Calculated properties

compound & symmetry & case & functional & remark & result \\
\hline
(1-102) face of alpha-phase Al$_2$O$_3$, hydroxylated to 4.1 terminally bound and 4.1 bridge-bonded OH per nm² & - & surface Al atom (bonded to 5 O, and to C of the adsorbate; 1.6 Å below the adsorbate-free surface's top heavy atom) beside reacted AlMe3 (split into C2H6Al (on Al and O) and CH3 (on Al)), surface coverage 0.82 nm⁻² & HSE06 ΔSCF on r²SCAN+rVV10 geometries & its lab check passed, but had no case like this; its calibration, in a metal, may not carry over; other products may be lower & core-level Al 2p3/2 binding energy (from the vacuum level of the adsorbate-free surface, calibrated to one measured line) 79.24 eV \\
T-phase (P42/nmc) HfO$_2$ (101) film with 5 layers of metal ions and vacuum on both sides & - & both surfaces with 4 × (2 F in place of one O) per 45 Å² cell each, indexed to a 3.6 Å × 3.6 Å × 5.2 Å cell & one-shot HSE06 on r²SCAN+rVV10 orbitals and geometries & this method missed its lab check; it may have no barrier to the lower form; only metastable; the k-mesh can miss a band edge & ionisation energy (from the bulk band edge, mean of both faces) 8.99 eV \\
amorphous gallium-zinc oxide (1:5 Ga:Zn) & - & Zn atom (bonded to 4 O; 3.60 Å from the defect) at an O vacancy (charge 0; the missing O was bonded to 1 Ga and 3 Zn; nearest metals Zn at 1.5 Å, Zn at 1.6 Å, Zn at 1.6 Å, Ga at 2.6 Å and Zn at 3.2 Å) & r²SCAN & such values missed their lab check; a learned potential made the glass & quadrupole coupling C_Q of ⁶⁷Zn -15.5 MHz; field-gradient asymmetry η 0.59 \\
non-crystalline In–Ga–Zn oxide with [In]:[Ga]:[Zn] = 3:1:1 & - & O atom (bonded to 2 In and 1 Ga at 1.86 to 2.19 Å), pristine, quenched model 8 & HSE06 on r²SCAN geometries & such values missed their lab check; a learned potential made the glass & quadrupole coupling C_Q of ¹⁷O 5.63 MHz \\
Ru(0001), with a quarter layer of O in hcp hollows (2×2) & - & F atom (bonded to C; one of 3 alike) of intact adsorbed CF3, coverage 0.99 per nm² & r²SCAN ΔSCF on r²SCAN+rVV10 geometries & not checked against measurements & core-level F 1s binding-energy shift (relative to F bonded to H in gaseous HF, after adding the adsorbate-free surface's work function) -3.55 eV; initial-state part of the F 1s shift (relative to F bonded to H in gaseous HF, after adding the adsorbate-free surface's work function) 0.66 eV; final-state (screening) part of the F 1s shift (relative to F bonded to H in gaseous HF, after adding the adsorbate-free surface's work function) -4.21 eV \\
β-Si$_3$N$_4$ & - & substitutional carbon impurity at the nitrogen site paired with a vacancy on the nitrogen sublattice, first N site 3-coordinate by Si, mean 1.74 Å, second N site 3-coordinate by Si, mean 1.74 Å, spin-only moments 0 μB (charge -2) and 1 μB (charge -3) & r²SCAN & the pair isn't bound at some charges; such values missed their lab check & emission width at 0 K (hole capture at charge -3) 0.59 eV \\
thermal ALD of TiSi on Si-terminated TiSi(210) (axes b < c < a) from Ti(CH3)2Cp2, then SiH3N(CH3)2 & - & doses: 10 Pa for 2 s then 100 Pa for 10 s, with 5 s purges & a mean-field microkinetic model on RPBE//rev-vdW-DF2 (worse than guessing on published processes) & this model missed its lab check; growth from the precursor alone may be false; the model has no sink for the precursor's carbon, so any that stays limits growth; no growth of TiSi; that may be false, as this functional puts deposition too far uphill & net Si growth per cycle (400 °C) 0.00 atoms/nm²; net Ti growth per cycle (400 °C) 0.00 atoms/nm² \\
RuSi & Pm-3m & in compression along [110], other stresses relaxed & r²SCAN & run without spin, though a magnetic state lies lower at the highest stress & lowest phonon frequency (over a small supercell's wavevectors without the translations, negative if imaginary, at 8% compressive strain) 0.92 THz \\
interstitial H in non-crystalline Ga-Zn oxide of metal ratio Ga:Zn = 2:1 & - & number of atoms: 168, sample index: 8 & HISS & a learned potential made the glass; not checked against measurements; corrected for the glass's own relaxation & transition level below conduction band (+1/-1, between each charge's most stable site, counting only the hydride at -1) 0.24 eV \\
α-cristobalite SiO2(101) with 4.9 single silanols per nm² & - & band of the O-H stretch of OH bonded to Si (one mode per cell) at the reacting site before the step O-SiMe3* + HfCl4 → O-HfCl3* + SiMe3Cl (earlier: SiMe3(NMe2) binds at O-H and loses NMe2 as HNMe2), 1.6 nm² cell & r²SCAN+rVV10 & not checked against measurements & infrared intensity (per cell, field normal to the surface) 31 km/mol \\
short-circuited WSi$_2$(001)/ZrO$_2$(001)/WSi$_2$(001) capacitor with a ferroelectric Pca2_1 film and Si-terminated electrodes & - & 8 cation planes thick, tetragonal WSi2 strained to fit the film, abrupt single-domain model, polarization counted from cubic fluorite, polarized from bottom to top, with one O moved from the film's outermost layer into the electrode at the bottom interface, one per 53 Å², neutral cell & PBEsol with a finer k-mesh on r²SCAN+rVV10 geometries & the same calculation in r2SCAN+rVV10 missed its lab check & energy to move that O into the electrode 3.42 eV \\
Ti & P6$_3$/mmc & freestanding [0001]-oriented nanowire, 1.07 nm in diameter,, 24-atom repeat unit & PBEsol on rescaled r²SCAN geometries & this method missed its lab check on elements' work functions & work function 3.40 eV \\
clean AlN(10-10) slab & - & surface Al atom (bonded to 3 N, and to N of the adsorbate; level with the adsorbate-free surface's top heavy atom; one of 2 alike) beside the adsorbed product of the step N2H4 → NHNH2* + H* (N2H4 dissociates at a bond to H), surface coverage 1.08 nm⁻² & HSE06 ΔSCF on r²SCAN+rVV10 geometries & its lab check passed, but had no case like this; the product may have lower forms & core-level Al 2p3/2 binding-energy shift (relative to the substrate's own line) 0.31 eV \\
the reaction MoCp2Cl2(g) + 5/4 H2O(g) → Mo(s) + 7/4 CpH(g) + 5/4 CO(g) + 2 HCl(g) & - & - & RPBE//rev-vdW-DF2 & this method missed its lab check, putting depositions too far uphill & electronic reaction energy 2.21 eV; reaction free energy with each gas at 1 bar (200 °C) -0.26 eV; reaction free energy with each gas at 1 bar (300 °C) -0.70 eV; reaction free energy with each gas at 1 bar (400 °C) -1.14 eV \\
tantalum atom replacing aluminum at the Σ3 [1-10](111) symmetric tilt grain boundary in RuAl of CsCl type & - & Γ = 1/0.62 atoms/nm² & GGA-PBEsol & not checked against measurements; the fracture surfaces are metastable & Rice-Wang change in the work of separation per solute atom (negative if embrittling) (solute at its most stable site on either fracture surface) -0.69 eV \\
Zr-for-Zn substitution at the (21-30) 180° domain wall of wurtzite-structure ZnO & - & kinked IDB*, kink spacing 2½ cells, migrating by kink motion, charge state +2, one defect per 89 Å² of wall & HSE06 on r²SCAN+rVV10 geometries & not checked against measurements & barrier for the same area of wall without the defect 0.486 eV \\
3C-GaP & - & vacancy on the gallium sublattice, N↑ − N↓ equivalent to 3 μB at q = 0 and 2 μB at q = -1 & DD-r²SCAN & the spin is unsure & mass-weighted displacement ΔQ between the charge states (0/-1) 3.04 amu^½ Å; largest displacement of an atom between the charge states (0/-1) 0.24 Å \\
amorphous indium-gallium oxide (1:1 In:Ga) & - & O atom (bonded to 1 In and 2 Ga; 3.22 Å from the defect) at interstitial H (charge +1; as a hydroxyl; nearest metals Ga at 2.4 Å, Ga at 2.5 Å, Ga at 2.5 Å, Ga at 2.6 Å and In at 3.2 Å) & LAK on r²SCAN geometries & such values missed their lab check; a learned potential made the glass & quadrupole coupling C_Q of ¹⁷O 3.25 MHz \\
extra Pt atom in FSG dielectric (SiOF) (7% F) & - & charge state q = 0, lowest-energy site per supercell, averaged over supercells & r²SCAN & this method missed its lab check; the glass is a bond-switching model & distance from Pt to its nearest atom 1.96 Å \\
amorphous InGaZnO4 of low density (5.53 g/cm³) & - & In atom (neighbours O at 2.08, 2.13, 2.14, 2.41 and 2.58 Å; nearest metal Ga at 3.10 Å; 1.93 Å from the defect) with the most spin in its sphere at an O vacancy with one H 3.2 Å away (charge 0; as H on metal; the missing O was bonded to 3 In and 1 Ga; the metals nearest to the vacant site are In at 1.9 Å, Zn at 2.1 Å, In at 2.3 Å, Ga at 3.0 Å and Ga at 3.5 Å) & HSE06 on r²SCAN geometries & a learned potential made the glass; this form is never the stable one in HSE06 & net s spin on the atom (in its PAW sphere) 0.147 electrons; net p spin on the atom (in its PAW sphere) 0.064 electrons; net d spin on the atom (in its PAW sphere) 0.005 electrons \\
a C dangling bond (backed by three Si) with added NH2 near the interface of SiO2 on the polar faces of 4H-SiC & - & 1.0 Å into the 4H-SiC from interface 2, the C face, (000-1), of 4H-SiC against SiO2 & HSE06 & one site in one model; its depth differs with its charge; this method missed its lab check & isotropic N-14 hyperfine coupling of the atom with the most spin (charge state +1) 25.4 MHz \\
non-crystalline In–Ga–Zn oxide with [In]:[Ga]:[Zn] = 3:2:1 & - & O atom (bonded to 2 In and 1 Ga; 3.75 Å from the defect) at an O vacancy (charge +2; the missing O was bonded to 3 In; nearest metals In at 2.0 Å, In at 2.3 Å, In at 2.4 Å, Ga at 3.1 Å and Ga at 3.4 Å) & r²SCAN & such values missed their lab check; a learned potential made the glass & quadrupole coupling C_Q of ¹⁷O 5.13 MHz; field-gradient asymmetry η 0.40 \\
Au & Fm-3m & substitutional Hf (Au site) at the 1/2⟨110⟩ dislocation of 60° character, dislocation with b = 1/2⟨110⟩ lying along ⟨110⟩ in the (111) slip plane, defect–image distance 8.7 Å along the line & RPBE on PBEsol geometries & the same calculation in r2SCAN missed its lab check in other metals; only the best place tried, as it's hardly bound or is repelled & binding energy to the dislocation (positive if they attract) -0.05 eV \\
VN & P-6m2 & Au migration by the vacancy mechanism, on V's site, paired with a vacancy of V & r²SCAN & not checked against measurements; a structure wasn't relaxed in its final electronic state; activation energies built on it missed their lab check & migration barrier (within the (001) plane) 3.05 eV; upper bound on the migration barrier (in all three dimensions) 3.16 eV; top of the highest hop in which the guest moves (above the lowest guest-vacancy pair) 2.46 eV \\
Ta(110) with 3.3×10¹⁴ cm⁻² F adsorbed on the terrace & - & etch step *TaOF + *F → TaOF2(g) (the Ta is an adatom, and takes F from the terrace), simulation cell with a 1.23 nm² cross-section parallel to the surface & r²SCAN+rVV10 & not checked against measurements & activation barrier 0.92 eV \\
Si (Fd-3m) with Be on 3.12% of the Si sites (1.5×10²¹ cm⁻³) & - & periodic array of neutral dopants, at the undoped r2SCAN lattice, no spin-orbit coupling & HSE06 on r²SCAN geometries & this method missed its lab check & calculated change in the band gap on doping (between the host-like band edges) -0.202 eV \\
reaction Ir(MeCp)(chd)* → Ir(MeCp)* + chd* on Ir(211) precovered with 7.7 NH per nm² & - & 1.82 nm² cell, chd: 1,3-cyclohexadiene & RPBE//rev-vdW-DF2 & the barrier may be far too high, as the path may not begin at the reactant's lowest pose; a lower path may have been missed; DFT didn't follow the whole path & energy of the transition state relative to the gas-phase reactant 3.18 eV \\
gaseous TeMe(NiPr2) & - & name: (diisopropylamido)(methyl)tellurium & G0W0@ωB97X-D3(BJ)//ωB97X-D3(BJ) & - & binding energy of occupied level 1 (counted from the highest, with levels of like energy grouped) 7.6 eV \\
4H-SiC & - & substitutional scandium impurity at the silicon site paired with a native carbon interstitial, at a cubic (k) Si lattice site, total spin moment 0 μB in the +1 charge state and 1 μB in the 0 charge state & HSE06 + one-dimensional multiphonon theory & from an extrapolated curve; such values missed their lab check badly, and real capture can be far faster & direct multiphonon capture cross-section at 300 K (hole capture at charge 0) 5.9e-18 cm²; direct multiphonon capture cross-section at 150 K (hole capture at charge 0) 4e-18 cm²; direct multiphonon capture cross-section at 450 K (hole capture at charge 0) 1.1e-17 cm²; direct multiphonon capture coefficient at 300 K (hole capture at charge 0) 5.4e-11 cm³/s; activation energy of the capture cross-section near 300 K (hole capture at charge 0) 0.03 eV \\
cubic Y$_2$O$_3$ & - & substitutional fluorine impurity at the oxygen site paired with a vacancy on the oxygen sublattice, charge 0, spin 1/2, about C1 symmetry, nucleus: O with 4 Y at 2.22 to 2.32 Å, 4.41 Å from the atom with the most spin & r²SCAN on HSE06 geometries & - & quadrupole coupling eQVzz/h of ¹⁷O -0.86 MHz; net spin on the atom (in its Voronoi cell) 0.037 electrons \\
amorphous indium-gallium oxide (1:5 In:Ga) & - & O atom (bonded to 1 In and 2 Ga at 1.83 to 2.12 Å), pristine, quenched model 4 & r²SCAN & such values missed their lab check; a learned potential made the glass & quadrupole coupling C_Q of ¹⁷O 5.22 MHz; field-gradient asymmetry η 0.27 \\
ordered Ga$_{0.125}$Al$_{0.875}$N & Cm & substitutional beryllium impurity at the aluminum site, ordered alloy, Wyckoff position 4b, coordinated by 4 N at an average distance of 1.89 Å & DD-RSH-CAM & a further charge may be stable; this method missed its lab check & highest stable charge 1 e \\